Computed values

At the ωB97M-V//ωB97X-D3(BJ) level, the gas-phase dissociation Mo(CO)(PMe3)⁺ → Mo(PMe3)⁺ + CO (remark: not checked against measurements; far from the other functionals) shows a dissociation energy at 0 K of 0.98 eV.
According to ωB97M-V//ωB97X-D3(BJ), the gas-phase dissociation SiCpH3⁻ → SiCpH2⁻ (rearranged) + H (remark: not checked against measurements; the ion is at best metastable) has a dissociation energy at 0 K of 1.63 eV.
At the ωB97M-V//ωB97X-D3(BJ) level, the gas-phase dissociation Al(iPr)Cl2⁻ → Al(iPr)Cl + Cl⁻ (remark: not checked against measurements) shows a dissociation energy at 0 K of 2.33 eV.
According to ωB97M-V//ωB97X-D3(BJ), the gas-phase dissociation Ir(CO)(N2)⁺ → Ir(CO) + N2⁺ (remark: not checked against measurements; unsure, as CCSD(T) disagrees) has a dissociation energy at 0 K of 8.89 eV.